Task: estimate the DFT (PBEsol) result for Y-site Pd (15-fold site) in Y5Si3 (P63/mcm, no. 193) (substituted fraction x = 1/20).
Answer: density of states within about 0.4 eV of the Fermi level 0.677 states/eV per atom

Q: What does HSE06 hybrid DFT give for the (100) Mg3MnO4 surface (I4/mmm, no. 139) (film thickness 10.6 Å) (remark: not the ground state)?
A: The largest spin moment on one atom is 4.381 μB.

Task: estimate the HSE06 hybrid DFT result for Mg2ScPd (F-43m).
Answer: density of states within about 0.2 eV of the Fermi level 0.608 states/eV per atom and mean Fermi velocity 4.992 10⁵ m/s

Q: What does MS-B86bl give for the (110) Ti3AlO surface (Cmcm, no. 63) (film thickness 5.8 Å) (remark: doubtful: it includes the strain energy of another functional's geometry)?
A: The surface energy is 2.0 J/m².